Crystal & System & Theory & Remark & Surface-normal component of the infrared intensity per cell [km/mol] \\
\hline
otherwise hydrogen-saturated 2×1 silicon (001) surface & band of the scissor of SiH2 bonded to C and Ge (one mode per cell) at the reacting site after the step SiH3CH3(g) → SiH2CH3* + H* (at the two atoms of one dimer (bare Ge and bare Ge)), slab model with a cell area of 2.4 nm² & rev-vdW-DF2 & not checked against measurements; the product may have lower forms & 3.7 \\